Computed values

tetragonal BaO2 [I4/mmm], (110) surface
functional: the study of adsorption in HSE06 (starting from r2SCAN's structures)
F adsorption energy (HSE06): 0.547 eV

BaCdO2 [Pnma], (011) surface
functional: the study of adsorption in HSE06 (starting from r2SCAN's structures)
F adsorption energy (HSE06): 0.50 eV